{"compound": "rhombohedral AlGa3Se6", "space_group": "R3", "method": "GGA-PBE", "computed VBM–CBM gap [eV]": 0.0}
{"compound": "rhombohedral AlAsAuI", "space_group": "R3m", "system": "+1.6% biaxial strain in the (0001) plane", "method": "GGA-PBE", "cell volume per atom [Å3/atom]": 29}
{"compound": "cubic HfN4Ti3", "space_group": "Pm-3m", "method": "HSEsol", "computed VBM–CBM gap [eV]": 0.0}
{"compound": "β-GaInO3", "system": "+1.6% biaxial strain in the (001) plane", "method": "HSE06@PBE", "computed minimum direct energy gap [eV]": 3.168, "expt.": "unstrained GaInO3 (β-Ga2O3 type, C2/m): band gap 3.3 eV (approximate)"}